- Ge-substituted Pca2₁ Hf$_{0.5}$Zr$_{0.5}$O$_2$, 6.25% of cation sites, one Hf$_{15}$Zr$_{15}$Ge$_2$O$_{64}$ quasi-random supercell as a single-domain (001) film, equibiaxial strain of +2%, Voigt axes set with 1 on the long axis and 3 on the polarization vector counted from the fluorite structure: r2SCAN+rVV10 (remark: not checked against measurements) piezoelectric stress coefficient e$_{33}$ -2.45 C/m2, piezoelectric stress coefficient e$_{31}$ -3.54 C/m2, piezoelectric stress coefficient e$_{32}$ -1.90 C/m2, piezoelectric stress coefficient e$_{15}$ -0.70 C/m2, piezoelectric stress coefficient e$_{24}$ 0.61 C/m2
- Al$_8$Mo$_3$ in C2/m, #12, Al-rich by 0.2 at.%, β = 101°: r2SCAN + dilute-defect thermodynamics (remark: this method missed its lab check on diffusion in compounds; a lower path may exist) total effective activation energy Q$_b$ for diffusion parallel to the b axis by the Mo antisite/vacancy defect pair at 300 °C, sum of formation and migration terms 7.27 eV, E$_a$^eff (Mo_i, b axis, 300 °C), formation + migration 8.05 eV
- CHCHCCHCHCHC on Rh(111): rev-vdW-DF2 (remark: this method missed its lab check) formation energy ΔE$_f$ with respect to gaseous CH$_4$ and H$_2$ 6.17 eV
- reaction AlH2(EtCp)* → AlH2* + (EtCp)* on Al/Co-terminated CoAl(110): harmonic transition-state theory on optB88-vdW//rev-vdW-DF2 (remark: the same calculation in rev-vdW-DF2 missed its lab check on barriers; the saddle has no imaginary mode on a rigid slab) log10(k$_f$/s⁻¹) at 200 °C 7.0, log10(k$_f$/s⁻¹) at 300 °C 8.1, log10(k$_f$/s⁻¹) at 400 °C 8.9, log10 of the reverse rate coefficient in s⁻¹ per surface site at 300 °C, for unit coverages of the reacting species 7.2, log10 of the reactive sticking coefficient at 300 °C 0.0